Calculated properties

* BiRb3Se3 (space group P213): r²SCAN+rVV10 bulk modulus 14 GPa
* hafnium tungstate (HfW2O8) (space group C2/c): r²SCAN bulk modulus 105 GPa; vs experimental value: HfW2O8 (α, P213): bulk modulus 69 GPa (298 K)
* Pb11Cs12SiBr24Cl12 (space group P1): r²SCAN bulk modulus 17 GPa
* Nb5Os (space group Cmmm): r²SCAN bulk modulus 213 GPa